DFT results

Within r²SCAN+U, orthorhombic CoO2 (cobalt dioxide) (space group Pnnm, No. 58) is found to have a heat of formation of -0.89 eV per atom.

Within r2SCAN meta-GGA, orthorhombic K2Cu3CoS4 (space group C222, No. 21) is found to have a heat of formation of -0.73 eV per atom.

hexagonal SrSn2P2 (space group P6_3/mmc, No. 194) was studied in r2SCAN meta-GGA, where its heat of formation equals -0.55 eV per atom.

Within r2SCAN meta-GGA, LaCeNp2O6 (space group Pm) is found to have a heat of formation of -3.51 eV per atom.